First-principles data

Crystal; Case; Theory; Remark; IAO atomic charge of oxygen in the electronic ground state [e]
SiO2 on the polar faces of 4H-SiC; "O atom (bonded to 1 Si at 1.60 Å and 1 Sb at 2.01 Å with an angle of 112°; bonded to the added Sb; 2.9 Å into the amorphous SiO2 from the interface at the Si face (0001) of 4H-SiC) at a Si dangling bond (backed by three O) with Sb in place of the Si (charge 0; 4.8 Å into the amorphous SiO2 from the interface at the Si face (0001) of 4H-SiC) in a stack"; HSE06 hybrid DFT; one small model of the interface; -0.92
all-amorphous HfO2-on-In2O3 stack; "O atom (bonded to 1 H at 1.01 Å and 3 In at 2.18 to 2.28 Å; bonded to the added H; 3.8 Å into the amorphous In2O3 from the interface) at an In vacancy with added 3 H (charge 0; 3.4 Å into the amorphous In2O3 from the interface) in a stack"; HSE06 hybrid DFT; "one small model of the interface; includes a wider rearrangement of the stack"; -0.76